Simulation summary

crystal	space group	system	functional	remark	result
Cs2Rb2Cl3Br	P4mm	-0.8% biaxial strain in the (100) plane	DFT-PBE	-	static dielectric constant ε<sub>0</sub> 10.2
Au	Fm-3m	biaxially strained by +4.5% in the (001) plane, cell otherwise fixed	DFT-PBE	-	electronic density of states near the Fermi level (within about 0.2 eV) 0.308 states/eV per atom; Fermi velocity averaged over the Fermi surface 13.00 10⁵ m/s; strain energy per atom 52.90 meV per atom; average in-plane stress (tensile positive) 9.194 GPa
Ba<sub>4</sub>BiSb	I4mm	-0.8% equibiaxial strain in (001)	DFT-PBE	-	a 5.288 angstrom; cell parameter along the c axis 19.25 angstrom; volumetric mass density 5.430 g/cm³; mean nearest-neighbour (NN) spacing 3.608 angstrom; shortest Sb nearest-neighbour distance 3.572 angstrom; distance from Sb to its farthest first-shell neighbor 3.842 angstrom
Cu2PbSnTe4	I-4	-	DFT-PBEsol	-	E<sub>form</sub> -0.05 eV atom⁻¹
La5Ge3	P63/mcm	-	DFT-PBE	-	electronic density of states near the Fermi level (within about 0.4 eV) 1.025 states/eV per atom
NbReS<sub>3</sub>Se	P3m1	-	PBE+D3(BJ)	-	E<sub>form</sub> -0.70 eV atom⁻¹
Mn<sub>3</sub>Cd<sub>3</sub>O<sub>8</sub>	C2/m	-	DFT-PBEsol	-	net magnetic moment μ 0.72 μB/atom
Mo2SSe3	P3m1	+1.5% biaxial strain in the (0001) plane, other dimensions held	PBE+D3(BJ)	doubtful	static dielectric constant ε<sub>0</sub> 14.5
TbYNi<sub>4</sub>	F-43m	biaxially strained by +2% in the (001) plane, cell otherwise fixed	PET-OMat-S (machine-learned potential)	-	strain energy per atom 9.448 meV per atom; average in-plane stress (tensile positive) 4.678 GPa
MoFeB2	Pmc21	-	WC	-	net magnetic moment μ 0.35 μB/atom
spinel Na<sub>2</sub>WO<sub>4</sub>	-	+0.8% equibiaxial strain in (001)	MACE-MPA-0 (machine-learned potential)	-	strain energy per atom 0.539 meV per atom; average in-plane stress (tensile positive) 0.733 GPa
NiSb	F-43m	-	rSCAN	-	calculated band-gap energy 0.00 eV
HfCrN2	P4/mmm	-	MACE-MPA-0 (machine-learned potential)	-	Hill-averaged shear modulus G<sub>H</sub> 97.17 GPa; Young's modulus E in the Hill approximation 254.6 GPa; single-crystal elastic constant C11 386.3 GPa; single-crystal elastic constant C12 176.6 GPa; single-crystal elastic constant C13 112.3 GPa; single-crystal elastic constant C33 436.2 GPa
ZrAsBr	-	2D slab, biaxially strained in plane by +4%	DFT-PBE	without LO-TO splitting	highest Γ-point phonon frequency 234 cm⁻¹
ZnHgTe<sub>2</sub>	P4/mmm	-	PET-OMat-S (machine-learned potential)	-	cell volume per atom 26.9 Å³/atom
tetragonal PbTiO<sub>3</sub>	P4mm	+2.4% [100] uniaxial strain, lateral dimensions fixed	DFT-PBE	-	calculated lowest direct band-gap energy E<sub>dir</sub> 2.865 eV